Relaxed structures from a DFT study of interstitial Au in MgZnSe2 (P-4m2)

They can include metastable forms and reference structures, such as a clean host or a free molecule. Learned potentials proposed many of the starting structures, and made any amorphous part.

A periodic cell (AuMg24Se48Zn24, charge +1), relaxed in r2SCAN+rVV10:
97
Lattice="0 8.1612 11.6317 8.1612 -12.2419 0 8.1612 12.2419 0" pbc="T T T"
Mg 4.126 -4.129 0.008
Mg 8.144 4.103 -0.001
Se 8.575 -1.993 1.235
Se 3.842 -1.983 1.41
Se 8.149 -10.207 1.508
Se 8.158 -6.136 1.527
Se 12.358 -2.052 1.488
Se 12.232 2.023 1.514
Se 4.052 2.069 1.51
Se 8.131 2.076 1.544
Se 4.071 6.12 1.515
Se 8.15 6.13 1.532
Se 12.246 6.095 1.543
Se 8.12 10.211 1.489
Zn 6.107 -6.336 2.896
Zn 10.214 -6.143 2.903
Au 7.283 -3.167 2.896
Zn 10.404 -2.023 2.917
Zn 5.528 -1.461 2.912
Zn 14.274 1.954 2.884
Zn 2.013 2.059 2.892
Zn 10.203 2.05 2.893
Zn 6.075 2.212 2.876
Zn 10.187 6.11 2.905
Zn 6.108 6.155 2.897
Zn 6.157 10.183 2.929
Zn 10.051 10.223 2.944
Se 10.207 -4.085 4.277
Se 2.011 0.023 4.289
Se 10.201 -0.001 4.267
Se 14.28 -0.04 4.297
Se 14.278 3.94 4.309
Se 2.031 4.079 4.291
Se 10.193 4.079 4.287
Se 6.106 4.159 4.321
Se 6.109 8.159 4.303
Se 10.163 8.169 4.276
Se 6.047 0.246 4.399
Se 6.075 -4.462 4.538
Mg 8.184 -0.022 5.804
Mg 12.238 -0.005 5.802
Mg 4.058 4.1 5.828
Mg 8.16 4.076 5.822
Mg 12.229 4.072 5.814
Mg 4.081 8.157 5.83
Mg 8.137 8.153 5.827
Mg 8.142 12.24 5.833
Mg 8.161 16.291 5.824
Mg 8.225 -4.154 5.909
Mg 3.974 0.085 5.897
Mg 12.1 8.198 5.9
Se 8.137 -2.047 7.317
Se 8.151 2.021 7.321
Se 12.256 2.022 7.321
Se 8.161 6.113 7.347
Se 12.238 6.116 7.338
Se 4.063 10.206 7.329
Se 8.154 10.195 7.343
Se 8.192 -6.191 7.391
Se 4.062 2.103 7.398
Se 4.079 6.128 7.356
Se 12.232 10.254 7.35
Se 8.167 14.266 7.359
Zn 6.118 -2.033 8.727
Zn 10.183 -2.026 8.694
Zn 6.128 2.035 8.724
Zn 10.213 2.001 8.673
Zn 6.122 6.116 8.711
Zn 10.2 6.107 8.721
Zn 14.283 6.113 8.721
Zn 6.104 10.22 8.699
Zn 10.186 10.219 8.731
Zn 6.12 14.278 8.717
Zn 2.061 6.09 8.757
Zn 10.179 14.295 8.761
Se 10.254 4.031 10.036
Se 6.112 0.002 10.107
Se 10.184 -0.007 10.087
Se 6.143 4.082 10.107
Se 14.292 4.071 10.094
Se 1.984 8.178 10.059
Se 6.074 8.17 10.079
Se 10.201 8.167 10.081
Se 14.264 8.165 10.079
Se 6.11 12.239 10.101
Se 10.189 12.242 10.121
Se 2.065 4.074 10.156
Mg 8.229 4.006 11.533
Mg 4.01 8.255 11.548
Mg 8.123 8.309 11.537
Mg 8.154 -0.014 11.614
Mg 12.253 4.063 11.608
Mg 12.235 8.157 11.613
Mg 16.293 8.172 11.606
Mg 12.233 12.227 11.628
Mg 4.062 12.261 11.603
Mg 8.155 16.317 11.626

A periodic cell (AuMg24Se48Zn24, charge -1), relaxed in r2SCAN+rVV10:
97
Lattice="0 8.1612 11.6317 8.1612 -12.2419 0 8.1612 12.2419 0" pbc="T T T"
Mg 8.25 -8.249 0.004
Mg 8.153 -4.09 0.009
Mg 12.226 -4.084 0.004
Mg 8.124 0 0.029
Mg 12.261 0.003 0.03
Mg 0.087 0.076 0.006
Mg 3.979 0.069 0.009
Mg 3.979 3.998 0.009
Mg 8.13 4.09 0.02
Mg 12.261 4.082 0.019
Se 8.167 -6.15 1.508
Se 4.084 -2.014 1.526
Se 8.163 -2.046 1.543
Se 12.231 -2.045 1.543
Se 8.211 2.044 1.548
Se 4.063 6.101 1.505
Se 8.149 6.147 1.522
Se 12.242 6.139 1.522
Se 8.146 10.233 1.524
Se 12.175 2.042 1.552
Se 7.876 -10.212 1.721
Se 4.341 2.03 1.724
Zn 2.026 2.024 2.769
Zn 6.135 -6.111 2.885
Zn 10.198 -6.122 2.906
Zn 6.117 -2.037 2.92
Zn 10.2 -2.036 2.94
Zn 6.092 6.144 2.884
Zn 10.197 6.133 2.894
Zn 6.117 10.209 2.919
Zn 10.195 10.208 2.89
Zn 10.192 2.046 2.963
Zn 6.321 2.02 3.09
Zn 14.065 2.019 3.098
Se 2.034 4.048 4.245
Se 6.131 -4.079 4.298
Se 10.192 -4.086 4.309
Se 2.032 0.009 4.265
Se 10.194 -0.002 4.344
Se 6.163 4.137 4.313
Se 10.198 4.115 4.307
Se 14.228 4.135 4.322
Se 6.091 8.17 4.301
Se 10.192 8.169 4.288
Se 6.19 -0.059 4.391
Se 14.205 -0.061 4.394
Mg 4.072 -0.015 5.802
Mg 4.085 4.013 5.756
Mg 8.165 4.183 5.833
Mg 12.227 4.176 5.842
Mg 8.141 8.192 5.811
Mg 12.239 8.184 5.808
Mg 8.159 12.231 5.805
Mg 8.144 16.257 5.758
Mg 8.159 -4.075 5.857
Mg 8.204 -0.033 5.942
Mg 12.188 -0.04 5.931
Mg 4.058 8.166 5.857
Se 8.11 -6.197 7.271
Se 4.08 2.011 7.34
Se 8.12 2.127 7.294
Se 12.272 2.108 7.29
Se 4.112 6.043 7.267
Se 8.145 14.255 7.344
Se 8.15 6.191 7.38
Se 12.229 6.188 7.384
Se 4.021 10.166 7.449
Se 8.148 10.21 7.362
Se 12.237 10.205 7.359
Se 8.202 -2.075 7.455
Zn 10.197 2.307 8.6
Zn 2.032 5.856 8.563
Zn 6.128 2.034 8.736
Zn 6.085 6.132 8.746
Zn 14.294 6.131 8.745
Zn 10.194 10.204 8.737
Zn 10.194 14.188 8.717
Zn 6.103 14.273 8.742
Zn 6.116 -2.044 8.758
Zn 10.187 6.243 8.751
Zn 6.104 10.203 8.755
Zn 10.194 -2.076 8.977
Se 10.198 0.34 9.952
Se 2.037 7.783 9.962
Se 6.149 0.003 10.134
Se 6.111 4.082 10.114
Se 14.27 4.082 10.113
Se 10.192 4.221 10.116
Se 6.079 8.161 10.143
Se 14.308 8.158 10.145
Se 6.081 12.243 10.141
Se 10.195 12.208 10.145
Se 10.19 16.194 10.101
Se 10.194 8.221 10.169
Mg 4.062 4.107 11.628
Au 2.037 10.188 11.626
Mg 8.154 16.356 11.627

A periodic cell (AuMg24Se48Zn24, net moment 1 μB), relaxed in r2SCAN+rVV10:
97
Lattice="0 8.1612 11.6317 8.1612 -12.2419 0 8.1612 12.2419 0" pbc="T T T"
Mg 8.162 -12.216 -0.001
Mg 8.133 0 -0.001
Mg 12.236 -0.003 0
Au 2.029 2.039 0.014
Se 8.159 -6.126 1.507
Se 4.074 -2.023 1.515
Se 8.159 -2.039 1.519
Se 12.231 -2.043 1.519
Se 8.194 2.045 1.522
Se 12.19 2.043 1.52
Se 4.065 6.114 1.508
Se 8.15 6.132 1.511
Se 12.232 6.136 1.508
Se 8.151 10.215 1.517
Se 7.949 -10.197 1.647
Se 4.278 2.041 1.648
Zn 2.036 2.039 2.845
Zn 6.116 -6.099 2.876
Zn 10.195 -6.113 2.892
Zn 6.117 -2.032 2.888
Zn 10.196 -2.039 2.906
Zn 10.193 2.044 2.932
Zn 6.106 6.138 2.88
Zn 10.193 6.133 2.887
Zn 6.11 10.201 2.893
Zn 10.195 10.205 2.889
Zn 6.302 2.037 3.047
Zn 14.082 2.033 3.047
Se 2.031 4.071 4.248
Se 6.115 -4.07 4.275
Se 10.187 -4.079 4.286
Se 2.033 0.01 4.257
Se 6.153 -0.035 4.334
Se 10.194 -0.004 4.303
Se 14.236 -0.039 4.334
Se 6.139 4.124 4.298
Se 10.191 4.102 4.287
Se 14.242 4.124 4.293
Se 6.098 8.166 4.281
Se 10.188 8.167 4.277
Mg 8.149 -4.075 5.814
Mg 4.068 0.001 5.798
Mg 4.075 4.047 5.772
Mg 16.305 4.044 5.767
Mg 8.159 4.145 5.821
Mg 12.222 4.144 5.819
Mg 4.059 8.163 5.818
Mg 8.143 8.176 5.798
Mg 12.232 8.18 5.798
Mg 8.159 12.239 5.797
Mg 8.182 -0.023 5.865
Mg 12.204 -0.03 5.864
Se 8.113 -6.159 7.283
Se 4.076 2.032 7.329
Se 8.127 2.083 7.3
Se 12.262 2.079 7.296
Se 4.094 6.083 7.288
Se 8.155 10.207 7.33
Se 12.234 10.21 7.332
Se 8.155 14.271 7.326
Se 8.168 -2.061 7.386
Se 8.145 6.163 7.356
Se 12.218 6.164 7.355
Se 4.047 10.176 7.388
Zn 10.197 2.242 8.597
Zn 2.018 5.926 8.576
Zn 6.104 -2.041 8.729
Zn 6.113 2.044 8.722
Zn 6.095 6.128 8.729
Zn 14.27 6.125 8.724
Zn 10.18 6.194 8.732
Zn 6.119 10.2 8.72
Zn 10.195 10.206 8.709
Zn 10.196 14.236 8.704
Zn 6.118 14.284 8.717
Zn 10.186 -2.06 8.81
Se 10.192 0.204 9.981
Se 2.021 7.936 9.995
Se 6.123 0.004 10.101
Se 6.108 4.084 10.1
Se 14.269 4.082 10.096
Se 10.189 4.159 10.101
Se 6.094 8.166 10.107
Se 10.186 8.203 10.125
Se 14.276 8.162 10.107
Se 6.101 12.244 10.097
Se 10.193 12.226 10.107
Se 10.187 16.258 10.093
Mg 8.17 -0.019 11.625
Mg 4.066 4.101 11.618
Mg 8.147 4.081 11.623
Mg 12.23 4.077 11.622
Mg 4.042 8.19 11.628
Mg 4.05 12.217 11.622
Mg 8.141 12.249 11.623
Mg 12.241 12.251 11.625
Mg 8.146 16.337 11.621

A periodic cell (AuMg24Se48Zn24, charge +1), relaxed in r2SCAN+rVV10:
97
Lattice="0 8.1612 11.6317 8.1612 -12.2419 0 8.1612 12.2419 0" pbc="T T T"
Mg 8.154 -8.18 0.021
Mg 4.083 -4.079 0.009
Mg 8.161 -4.068 0.007
Mg 4.073 -0.011 0.012
Mg 8.165 -0.002 0.018
Mg 12.234 0.019 0.008
Mg 12.242 4.08 0.021
Mg 8.16 12.247 0.019
Au 6.314 6.09 1.077
Se 8.732 6.124 1.191
Se 8.161 -6.12 1.535
Se 4.077 -2.047 1.54
Se 8.161 -2.042 1.537
Se 12.226 -2.037 1.524
Se 4.062 2.041 1.534
Se 8.16 2.047 1.546
Se 3.85 6.129 1.479
Se 12.281 6.123 1.548
Se 8.161 10.188 1.533
Se 8.156 -10.206 1.553
Se 12.238 2.044 1.55
Zn 6.135 -6.122 2.938
Zn 6.12 -2.043 2.912
Zn 10.191 -2.034 2.91
Zn 2.028 2.021 2.921
Zn 6.102 2.01 2.877
Zn 10.205 2.029 2.922
Zn 14.276 2.043 2.929
Zn 6.106 10.244 2.863
Zn 10.203 10.201 2.91
Zn 9.986 -6.133 3.112
Zn 10.348 6.117 3.075
Zn 5.662 6.134 3.464
Se 6.123 -4.08 4.293
Se 10.192 -4.055 4.333
Se 2.043 -0.01 4.299
Se 6.128 0.002 4.283
Se 10.203 -0.009 4.3
Se 14.282 -0.006 4.295
Se 2.034 4.048 4.344
Se 10.189 4.056 4.337
Se 14.277 4.082 4.312
Se 10.193 8.178 4.331
Se 6.076 3.998 4.389
Se 6.08 8.266 4.382
Mg 8.132 -4.058 5.848
Mg 4.092 -0.018 5.813
Mg 8.159 -0.004 5.822
Mg 12.242 0.006 5.821
Mg 12.245 4.073 5.85
Mg 12.259 8.153 5.832
Mg 8.162 12.236 5.82
Mg 4.034 4.044 5.925
Mg 8.166 4.082 5.879
Mg 16.293 4.072 5.86
Mg 4.033 8.233 5.904
Mg 8.167 8.155 5.871
Se 8.165 -6.108 7.346
Se 4.111 6.15 7.329
Se 12.282 10.185 7.333
Se 8.155 -2.028 7.361
Se 4.093 1.992 7.372
Se 8.161 2.026 7.356
Se 12.241 2.033 7.357
Se 8.153 6.122 7.37
Se 12.236 6.119 7.357
Se 8.161 10.205 7.357
Se 4.071 10.252 7.402
Se 8.167 14.267 7.357
Zn 6.133 2.03 8.75
Zn 10.199 2.036 8.726
Zn 10.2 6.126 8.739
Zn 2.064 6.177 8.691
Zn 14.282 6.154 8.719
Zn 6.13 10.181 8.738
Zn 10.24 10.157 8.687
Zn 6.124 14.281 8.708
Zn 10.21 14.267 8.732
Zn 6.125 -2.038 8.753
Zn 10.174 -2.032 8.751
Zn 6.121 6.122 8.757
Se 2.124 4.129 10.016
Se 10.281 12.185 10.036
Se 6.124 -0.002 10.134
Se 10.174 0.007 10.113
Se 6.125 4.075 10.118
Se 10.182 4.08 10.096
Se 14.293 4.086 10.101
Se 2.037 8.172 10.122
Se 6.119 8.162 10.133
Se 10.199 8.158 10.117
Se 14.282 8.161 10.131
Se 6.131 12.248 10.121
Mg 8.263 12.133 11.532
Mg 8.26 16.427 11.513
Mg 12.217 4.141 11.586
Mg 4.05 12.186 11.597

A periodic cell (AuMg24Se48Zn24, charge +1), relaxed in r2SCAN+rVV10:
97
Lattice="0 8.1612 11.6317 8.1612 -12.2419 0 8.1612 12.2419 0" pbc="T T T"
Mg 8.153 -0.01 0.01
Mg 12.238 0.024 0.006
Mg 8.086 4.032 0.026
Mg 12.224 4.073 0.003
Se 3.708 6.158 1.28
Se 8.369 6.183 1.416
Se 8.152 -10.201 1.532
Se 8.05 -6.133 1.495
Se 4.074 -2.056 1.519
Se 8.155 -2.056 1.521
Se 12.242 -2.005 1.544
Se 12.232 2.05 1.537
Se 12.272 6.127 1.494
Se 8.169 10.229 1.52
Se 4.07 2.017 1.556
Se 8.143 2.015 1.56
Zn 6.08 -6.144 2.931
Zn 10.004 -6.109 2.924
Zn 6.114 -2.143 2.889
Zn 10.18 -2.024 2.904
Zn 6.129 1.79 2.922
Zn 2.008 2.021 2.925
Zn 10.205 2.031 2.92
Zn 14.273 2.078 2.901
Au 5.005 4.927 2.907
Zn 10.333 6.152 2.943
Zn 6.652 6.736 2.881
Zn 10.209 10.215 2.903
Zn 6.136 10.383 2.873
Se 6.098 -4.13 4.305
Se 10.175 -4.08 4.274
Se 6.101 -0.173 4.332
Se 2.029 -0.008 4.304
Se 10.187 0 4.301
Se 14.271 0.083 4.324
Se 2.021 4.078 4.294
Se 10.224 4.094 4.28
Se 14.278 4.08 4.31
Se 10.21 8.183 4.302
Se 6.161 8.418 4.401
Se 6.151 3.633 4.588
Mg 8.139 -4.087 5.811
Mg 4.056 -0.042 5.842
Mg 8.153 -0.02 5.833
Mg 12.218 -0.001 5.833
Mg 12.248 4.071 5.834
Mg 16.304 4.075 5.838
Mg 4.028 8.145 5.818
Mg 12.239 8.158 5.845
Mg 8.157 12.259 5.832
Mg 3.995 3.997 5.933
Mg 8.295 4.097 5.915
Mg 8.235 8.237 5.902
Se 8.163 -6.119 7.335
Se 8.127 -2.066 7.34
Se 4.094 6.112 7.327
Se 4.068 10.188 7.337
Se 4.031 1.955 7.413
Se 8.161 2.019 7.367
Se 12.228 2.035 7.359
Se 12.233 6.112 7.352
Se 8.162 6.162 7.361
Se 12.214 10.18 7.379
Se 8.156 10.26 7.403
Se 8.151 14.284 7.361
Zn 6.103 -2.051 8.739
Zn 10.17 -2.073 8.69
Zn 6.108 2.022 8.737
Zn 10.198 2.016 8.747
Zn 2.045 6.133 8.7
Zn 6.116 6.124 8.742
Zn 10.205 6.13 8.745
Zn 14.285 6.139 8.704
Zn 6.092 10.196 8.743
Zn 6.109 14.272 8.717
Zn 10.195 10.212 8.772
Zn 10.159 14.236 8.772
Se 6.094 -0.016 10.112
Se 10.134 -0.048 10.069
Se 2.078 4.091 10.062
Se 6.127 4.077 10.089
Se 10.193 4.078 10.105
Se 14.308 4.087 10.081
Se 2.04 8.153 10.097
Se 6.112 8.16 10.121
Se 10.195 8.158 10.13
Se 14.274 8.153 10.115
Se 6.077 12.243 10.119
Se 10.149 12.227 10.174
Mg 12.268 4.22 11.55
Mg 8.212 16.419 11.547
Mg 8.162 -4.059 11.615
Mg 8.127 -0.019 11.626
Mg 4.09 4.086 11.609
Mg 8.153 4.079 11.623
Mg 4.066 8.145 11.63
Mg 3.997 12.16 11.558

A periodic cell (AuMg12Se24Zn12, charge +1), relaxed in r2SCAN+rVV10 with forces of up to 0.18 eV/Å left:
49
Lattice="-4.0806 -8.1612 -5.8158 4.0806 -8.1612 5.8158 -8.1612 4.0806 5.8158" pbc="T T T"
Zn -2.171 -10.241 -2.968
Zn -6.124 -6.112 -2.943
Se -2.033 -12.239 -1.558
Se -1.998 -8.207 -1.639
Se -6.115 -8.141 -1.559
Se -6.148 -4.072 -1.563
Se -2.034 -4.067 -1.589
Mg -4.029 -8.208 -0.133
Mg -8.192 -4.053 -0.069
Mg -4.1 -3.926 -0.108
Mg -0.088 -8.083 0.04
Mg -0.123 -12.175 0.088
Se -3.508 -6.053 1.143
Se -8.351 -6.148 1.382
Se -0.011 -14.27 1.496
Se -4.049 -10.187 1.493
Se 0.013 -10.132 1.533
Se 0.191 -6.063 1.521
Se -8.175 -2.079 1.512
Se -4.127 -2.014 1.534
Se -0.092 -2.035 1.483
Zn -6.101 -10.334 2.841
Zn -2.022 -10.195 2.889
Au -4.679 -7.152 2.919
Zn -1.767 -6.059 2.934
Zn -10.224 -2.035 2.874
Zn -6.169 -1.973 2.882
Zn -2.083 -2.024 2.89
Zn -6.737 -5.832 3.025
Se -6.148 -12.293 4.26
Se 2.046 -8.167 4.278
Se -2.017 -8.145 4.271
Se -2.039 -4.056 4.277
Se -6.185 -3.968 4.346
Se -6.127 0.016 4.274
Se -6.187 -8.372 4.408
Mg 0.028 -8.144 5.823
Mg -4.074 -4.141 5.785
Mg 0.007 -4.077 5.786
Mg -4.065 -0.078 5.753
Mg -8.177 0.016 5.779
Mg -4.047 -8.198 5.854
Se -4.07 -6.144 7.316
Se 0.003 -6.1 7.318
Se -4.019 -2.085 7.29
Zn -6.086 -6.106 8.704
Zn -2.028 -6.144 8.688
Zn -5.986 -2.061 8.731
Mg -4.091 -4.071 11.614

A periodic cell (AuMg12Se24Zn12, charge +1), relaxed in HSE06 with forces of up to 0.13 eV/Å left:
49
Lattice="-4.0806 -8.1612 -5.8158 4.0806 -8.1612 5.8158 -8.1612 4.0806 5.8158" pbc="T T T"
Zn -6.256 -6.171 -2.95
Zn -2.66 -5.643 -2.878
Se -2.064 -12.367 -1.56
Se -6.103 -8.183 -1.559
Se -6.059 -4.14 -1.612
Se -2.073 -3.933 -1.41
Se -2.056 -8.521 -1.341
Mg -8.091 -4.167 -0.125
Mg -4.174 -8.138 0.06
Mg -4.157 -4.035 0.063
Se -7.672 -2.025 1.201
Se -0.211 -14.308 1.359
Se 0.021 -10.29 1.529
Se -4.077 -10.22 1.495
Se 0.032 -6.193 1.487
Se -8.112 -6.146 1.491
Se -4.045 -6.099 1.517
Se 0.07 -2.112 1.472
Se -3.914 -2.003 1.514
Zn -10.167 -6.326 2.843
Zn -6.108 -10.231 2.874
Zn -2.046 -10.222 2.876
Zn -6.078 -6.139 2.887
Zn -1.985 -6.142 2.881
Au -8.958 -3.187 2.856
Zn -1.912 -2.083 2.907
Zn -5.876 -2.019 2.929
Se -2.019 -8.181 4.245
Se -6.091 -12.258 4.265
Se -6.128 -8.183 4.251
Se 2.066 -8.168 4.298
Se -6.084 -4.094 4.269
Se -2.016 -4.114 4.271
Se -6.098 -0.006 4.279
Mg -8.189 -8.143 5.714
Mg -4.083 -8.052 5.709
Mg 0.005 -8.166 5.778
Mg -4.039 -4.096 5.799
Mg 0.001 -4.095 5.794
Mg -8.104 -0.093 5.805
Mg -4.055 -0.031 5.783
Mg -8.108 3.98 5.765
Mg -8.081 -4.176 5.861
Se -4.103 -6.123 7.33
Se -0.08 -6.138 7.29
Se -4.052 -2.06 7.3
Zn -6.128 -6.059 8.703
Zn -2.07 -6.136 8.706
Zn -6.083 -2.121 8.671

A periodic cell (AuMg12Se24Zn12, net moment 1 μB), relaxed in HSE06:
49
Lattice="-4.0806 -8.1612 -5.8158 4.0806 -8.1612 5.8158 -8.1612 4.0806 5.8158" pbc="T T T"
Zn -2.029 -10.198 -2.892
Zn -6.316 -6.124 -2.766
Se -2.034 -4.081 -1.553
Se -2.037 -12.243 -1.52
Se -6.142 -8.193 -1.467
Se -2.04 -8.147 -1.532
Se -6.163 -4.044 -1.485
Mg 0.001 -16.306 0.004
Mg -4.066 -12.238 0.012
Mg -4.069 -8.157 0.003
Mg -4.069 -4.064 -0.041
Mg -0.019 -4.082 -0.001
Mg -8.22 -4.019 0
Mg -8.145 -8.156 0.083
Se -4.095 -10.198 1.527
Se -0.014 -10.198 1.506
Se -8.178 -6.059 1.503
Se -4.038 -6.088 1.478
Se 0 -6.123 1.515
Se -4.007 -2.045 1.515
Se 0.031 -2.036 1.513
Se -0.197 -14.274 1.636
Se -7.967 -2.023 1.647
Zn -6.1 -5.938 2.78
Zn -6.128 -10.21 2.948
Zn -2.048 -10.199 2.887
Zn 2.025 -10.202 2.892
Zn -2.027 -6.114 2.915
Zn 2.03 -6.124 2.913
Zn -10.198 -2.038 2.862
Zn -1.986 -2.04 2.909
Zn -5.918 -2.039 3.039
Se -6.148 -12.421 4.171
Se -6.144 -7.992 4.163
Se -2.041 -8.165 4.282
Se 2.051 -8.172 4.28
Se -2.017 -4.077 4.303
Se -6.072 -4.077 4.354
Se -6.088 -0.008 4.365
Au -6.143 -10.197 5.831
Mg -8.158 -8.167 5.816
Mg -4.108 -8.217 5.768
Mg 0.013 -8.189 5.784
Mg -8.164 -4.077 5.805
Mg -4.027 -4.101 5.853
Se -4.132 -6.188 7.286
Se -0.033 -6.157 7.299
Se -4.084 -2.059 7.365
Zn -2.091 -6.311 8.602

A periodic cell (AuMg12Se24Zn12, charge -1), relaxed in HSE06:
49
Lattice="-4.0806 -8.1612 -5.8158 4.0806 -8.1612 5.8158 -8.1612 4.0806 5.8158" pbc="T T T"
Zn -6.36 -6.121 -2.735
Se -2.033 -4.09 -1.58
Se -2.021 -12.242 -1.509
Se -2.04 -8.126 -1.544
Se -6.21 -4.026 -1.453
Se -6.16 -8.2 -1.424
Mg -4.072 -4.041 -0.073
Mg -4.046 -12.252 0.038
Mg -4.062 -8.157 0.011
Mg -0.023 -4.071 -0.013
Mg -8.313 -3.93 -0.01
Mg -8.148 -8.143 0.14
Se -4.02 -6.057 1.448
Se -4.114 -10.2 1.542
Se -0.019 -10.205 1.488
Se -0.002 -6.12 1.513
Se -8.19 -5.993 1.475
Se -3.962 -2.051 1.523
Se 0.048 -2.019 1.508
Se -0.3 -14.267 1.694
Se -7.863 -2.016 1.704
Zn -6.103 -5.887 2.749
Zn -10.188 -2.034 2.752
Zn -2.051 -10.212 2.88
Zn -10.171 -6.11 2.93
Zn -2.032 -6.12 2.918
Zn 2.032 -6.127 2.919
Zn -1.951 -2.029 2.923
Zn -6.133 -10.219 3.057
Zn -5.877 -2.034 3.065
Se -6.174 -12.53 4.107
Se -6.153 -7.891 4.088
Se -2.053 -8.175 4.282
Se 2.068 -8.18 4.281
Se -1.996 -4.08 4.314
Se -6.033 -4.07 4.379
Se -6.066 -0.013 4.401
Mg -4.176 -8.31 5.733
Mg -8.11 -12.168 5.824
Au -6.17 -10.19 5.821
Mg -8.1 -8.213 5.812
Mg 0.02 -8.208 5.773
Mg -8.155 -4.076 5.786
Mg -4.002 -4.12 5.885
Se -4.158 -6.255 7.236
Se -0.056 -6.192 7.287
Se -4.069 -2.069 7.393
Zn -2.132 -6.366 8.575
Zn -6.132 -6.124 8.689

A periodic cell (AuMg12Se24Zn12, net moment 1 μB), relaxed in HSE06:
49
Lattice="-4.0806 -8.1612 -5.8158 4.0806 -8.1612 5.8158 -8.1612 4.0806 5.8158" pbc="T T T"
Zn -6.279 -6.222 -2.983
Zn -2.582 -5.499 -2.946
Se -6.141 -4.191 -1.666
Se -2.07 -12.342 -1.579
Se -6.077 -8.187 -1.523
Se -1.988 -8.466 -1.427
Se -2.241 -3.803 -1.3
Mg -8.137 -4.227 -0.102
Mg -0.052 -4.132 -0.056
Mg -4.056 -8.159 0.006
Mg -4.342 -3.958 0.122
Se -7.276 -2.133 0.999
Se -0.255 -14.274 1.368
Se 0.027 -6.162 1.439
Se 0.003 -10.266 1.51
Se -4.106 -10.227 1.497
Se -8.088 -6.201 1.499
Se -4.06 -6.097 1.478
Se 0.108 -2.096 1.468
Se -3.86 -1.982 1.621
Zn -1.991 -6.114 2.829
Au -8.827 -2.897 2.774
Zn -6.119 -10.249 2.897
Zn -2.065 -10.243 2.867
Zn 1.984 -10.126 2.921
Zn -10.136 -6.271 2.856
Zn -6.056 -6.187 2.897
Zn -1.836 -2.073 2.937
Zn -5.857 -2.054 3.016
Se -2.02 -8.153 4.181
Se -6.14 -12.286 4.284
Se -6.109 -8.217 4.296
Se 2.032 -8.133 4.297
Se -6.04 -4.152 4.305
Se -1.996 -4.128 4.28
Se -6.125 -0.02 4.327
Mg -4.032 -8.169 5.749
Mg -8.208 -8.141 5.72
Mg -0.039 -8.222 5.785
Mg -8.097 -4.162 5.814
Mg -4.008 -4.171 5.834
Mg 0.019 -4.118 5.811
Mg -4.045 -0.075 5.796
Mg -8.159 4.027 5.8
Se -0.136 -6.177 7.288
Se -4.061 -2.11 7.312
Se -4.142 -6.208 7.358
Zn -2.107 -6.171 8.725
Zn -6.118 -2.097 8.664

A periodic cell (AuMg12Se24Zn12, charge +3), relaxed in HSE06:
49
Lattice="-4.0806 -8.1612 -5.8158 4.0806 -8.1612 5.8158 -8.1612 4.0806 5.8158" pbc="T T T"
Se -3.881 -6.336 -4.223
Zn -6.167 -6.255 -2.888
Zn -2.002 -10.274 -2.409
Zn -1.99 -6.02 -2.448
Se -5.92 -4.138 -1.681
Se -2.002 -12.386 -1.368
Se -6.186 -8.136 -1.393
Se -1.977 -3.919 -1.381
Se -2.041 -8.133 -1.188
Mg -8.04 -4.103 -0.414
Mg -4.066 -4.067 0.062
Mg -4.189 -8.161 0.173
Mg 0.076 -8.119 0.208
Se -4.088 -10.253 1.538
Se 0.019 -10.284 1.508
Se -8.364 -5.936 1.523
Au -10.199 -4.089 1.505
Se -8.365 -2.226 1.491
Se -4.12 -2.015 1.526
Se -4.17 -6.076 1.57
Se -0.064 -6.001 1.581
Se 0.189 -1.841 1.643
Zn -6.174 -10.186 2.786
Zn -2.025 -10.189 2.848
Zn -2.119 -6.119 2.943
Zn 2.006 -6.111 2.86
Zn -6.118 -2.137 2.932
Zn -6.144 -6.008 2.977
Zn -2.181 -1.948 3.022
Se -6.158 -12.278 4.113
Se -6.22 -8.154 4.158
Se 1.889 -8.178 4.176
Se -6.213 -0.019 4.162
Se -2.118 -8.202 4.278
Se -2.011 -4.039 4.253
Se -6.172 -4.056 4.375
Mg -4.216 -8.183 5.685
Mg -0.085 -8.184 5.776
Mg -4.053 -4.062 5.784
Mg -0.038 -4.103 5.846
Mg -4.265 0.018 5.761
Mg -8.055 -8.24 5.851
Mg -8.049 0.077 5.871
Se -4.091 -6.178 7.231
Se 0.051 -6.172 7.294
Se -4.151 -1.996 7.282
Zn -2.041 -6.178 8.567
Zn -6.093 -6.129 8.632
Mg -4.213 -4.113 11.305

A periodic cell (AuMg12Se24Zn12, charge -3), relaxed in HSE06:
49
Lattice="-4.0806 -8.1612 -5.8158 4.0806 -8.1612 5.8158 -8.1612 4.0806 5.8158" pbc="T T T"
Zn -6.557 -6.122 -2.844
Se -2.018 -4.155 -1.625
Se -2.041 -12.226 -1.545
Se -2.043 -8.113 -1.52
Se -6.22 -4.06 -1.51
Se -6.157 -8.16 -1.424
Mg -4.061 -4.067 -0.134
Mg 0.015 -16.231 0.03
Mg -4.055 -8.154 0.032
Mg -0.031 -4.043 -0.033
Mg -8.313 -3.882 -0.037
Mg -4.014 -12.294 0.079
Mg -8.095 -8.155 0.224
Se -0.637 -14.236 1.502
Se -4.16 -10.209 1.542
Se -0.063 -10.205 1.473
Se 0.005 -6.098 1.505
Se -4.049 -6.03 1.461
Se -8.148 -5.943 1.47
Se -3.749 -2.083 1.468
Se -7.503 -1.954 1.527
Se 0.096 -2.014 1.533
Zn -10.123 -2.127 2.545
Zn -6.119 -5.717 2.829
Zn -2.095 -10.221 2.854
Zn 1.963 -10.243 2.876
Zn -10.119 -6.072 2.928
Zn -2.034 -6.093 2.892
Zn -5.657 -1.997 2.986
Zn -1.843 -2.022 2.988
Zn -6.012 -10.243 3.343
Se -6.201 -7.66 4.141
Se -6.25 -12.768 4.231
Se -2.072 -8.157 4.219
Se 2.016 -8.199 4.259
Se -1.985 -4.083 4.353
Se -5.975 -3.914 4.433
Se -6.013 -0.128 4.483
Mg -4.219 -8.335 5.659
Mg -8.099 -8.224 5.781
Mg -0.035 -8.228 5.767
Mg -8.144 -4.066 5.775
Au -6.126 -10.23 5.871
Mg -3.974 -4.091 5.978
Se -4.248 -6.285 7.222
Se -0.322 -6.242 7.293
Se -3.96 -2.06 7.508
Zn -2.333 -6.524 8.677
Zn -6.095 -2.051 8.722
